Calculated properties

Task: estimate the r²SCAN result for the (V_O + F) complex near the interface of Al-doped HfO2/SiO2 on Si(001) (0.5 Å into the amorphous SiO2 from interface 2, the first interface of SiO2 with HfO2) (remark: one site in one model; includes a wider rearrangement of the stack; not checked against measurements).
Answer: F binding energy (positive if bound) relative to interstitial F 1.5 Å into amorphous SiO2, Fermi level at the VBM of Si 1.56 eV